DFT results

## MnFeB (1 3 0) surface (Fmmm)
DFT-r2SCAN results
work function φ: 4.3 eV

## Ge₅Te₆ (R3̄m)
optB86b-vdW results
E_form: -0.1 eV atom⁻¹

## Rb₃GaSe₃ (C2/m)
r²SCAN+rVV10 results
compression modulus: 19 GPa

## CuAu₂AsO₄ (1 0 1) surface (P1)
DFT-r2SCAN results
surface energy γ: 0.4 J/m2

## Aurivillius-phase calcium bismuth tantalate (Cmc2₁)
r²SCAN+rVV10 results
calculated VBM–CBM gap: 3.4 eV

## Hf₂Se₃ (Cc)
DFT-r2SCAN results
elongation of the Wulff shape: 1.12
flatness of the Wulff polyhedron: 1.045
percentage area of the main crystallographic form in the equilibrium habit: 20 %
average surface energy of the equilibrium crystal shape: 0.71 J/m2
formation energy E_f of 5 nm NPs: -1.318 eV atom⁻¹
sphericity of the equilibrium crystal shape: 0.93

## L12 MgAg₃
DFT-r2SCAN results
rigidity modulus: 24 GPa
elastic modulus (E): 67 GPa

## Mn5Fe4O12 (P-1)
r²SCAN+U results
compression modulus: 167 GPa